When iodine on the selenium site (I_{Se}) (site 6 of 8) in HfZrTa2Se8 [Cm] (sublattice concentration 1/16) is calculated with LDA (remark: doubtful: it includes the strain energy of another functional's geometry), the energy of substitution is 0.08 eV.